Simulation summary

compound; theory; remark; result
Hf_Co defect 4.1 Å beneath the Al/Co-terminated (110) surface of CoAl; BEEF-vdW on rescaled rev-vdW-DF2 geometries; the same calculation in rev-vdW-DF2 missed its lab check on pure metals; E_f(Hf_Co) vs. solid Hf and FM bulk Co 2.60 eV
AlCl2 adsorbate on Al-terminated γ-TiAl (110); optB88-vdW//rev-vdW-DF2; the same calculation in rev-vdW-DF2 missed its lab check; formation energy with Al(s), HCl(g) and H2(g) as reference states -3.69 eV